Calculated properties

transition-state theory on optB88-vdW//r2SCAN+rVV10 predicts that SnCl4 adsorbed on amorphous SiO2 with 4.1 OH per nm² (1.45 nm² cell, gas at 10 Pa) (remark: not checked against measurements; one patch of a glass that a learned potential made; the slab has a lower form) has a log10(θ) at adsorption-desorption equilibrium for the intact molecule, 250 °C, reactions ignored of -4.8. transition-state theory on ωB97M-V//r2SCAN+rVV10 gives dicarbonyl(methylcyclopentadienyl)(nitrosyl)molybdenum adsorbed on amorphous Al2O3 with 7.2 OH per nm² (1.11 nm² cell, gas at 10 Pa) (remark: not checked against measurements; one patch of a glass that a learned potential made; the slab has a lower form) a log10(θ) at adsorption-desorption equilibrium for the intact molecule, 250 °C, reactions ignored of -3.2. transition-state theory on optB88-vdW//r2SCAN+rVV10 predicts that tricarbonyl(trimethylenemethane)ruthenium adsorbed on a full inhibitor layer of (dimethylamino)trimethylsilane (bound by SiMe3(NMe2) → SiC5H14N* + ½ H2; 2.0 per nm²) on clean W(110) surface (lateral cell area 1.48 nm², under 10 Pa of gas) (remark: not checked against measurements; it binds more strongly between the inhibitors; with estimated vibrations) has a log10(θ) at adsorption-desorption equilibrium for the intact molecule, 250 °C, reactions ignored of -9.4. transition-state theory on rev-vdW-DF2//r2SCAN+rVV10 gives dicarbonyl(cyclopentadienyl)(ethyl)ruthenium adsorbed on a full inhibitor layer of butanethiol (bound by BuSH → C4H9S* + ½ H2; 5.7 per nm²), less one molecule per cell, on clean Ru(0001) surface (lateral cell area 1.57 nm², under 10 Pa of gas) (remark: not checked against measurements; with estimated vibrations) a log10(θ) at adsorption-desorption equilibrium for the intact molecule, 250 °C, reactions ignored of -9.7. transition-state theory on r2SCAN+rVV10 predicts that p-toluidine adsorbed on bare Cu(111) (0.88 nm² cell, gas at 10 Pa) has a log10(θ) at adsorption-desorption equilibrium for the intact molecule, 250 °C, reactions ignored of -1.7. transition-state theory on optB88-vdW//r2SCAN+rVV10 gives tricarbonyl(2,3-dimethylbutadiene)ruthenium adsorbed on a full inhibitor layer of acetic acid (bound by AcOH + NH2* → C2H3O2* + NH3; 4.3 per nm²) on amorphous Si3N4 surface with 4.3 NH2 nm⁻² and 4.3 NH nm⁻² (lateral cell area 1.16 nm², under 10 Pa of gas) (remark: not checked against measurements; one patch of a glass that a learned potential made; the slab has a lower form; with estimated vibrations) a log10(θ) at adsorption-desorption equilibrium for the intact molecule, 250 °C, reactions ignored of -6.5. transition-state theory on ωB97M-V//r2SCAN+rVV10 gives tetrakis(tert-butoxo)hafnium adsorbed on a full inhibitor layer of butanethiol (bound by BuSH + OH* → C4H9S* + H2O; 3.3 per nm²), less one molecule per cell, on amorphous HfO2 with 6.7 OH/nm² (lateral cell area 1.19 nm², under 10 Pa of gas) (remark: not checked against measurements; crowded by its periodic images; one patch of a glass that a learned potential made; with estimated vibrations) a log10(θ) at adsorption-desorption equilibrium for the intact molecule, 250 °C, reactions ignored of -5.9. transition-state theory on rev-vdW-DF2//r2SCAN+rVV10 predicts that pentanenitrile adsorbed on clean Mo(110) surface (lateral cell area 1.12 nm², under 10 Pa of gas) (remark: this method missed its lab check on desorption) has a log10(θ) at adsorption-desorption equilibrium for the intact molecule, 250 °C, reactions ignored of 0.0.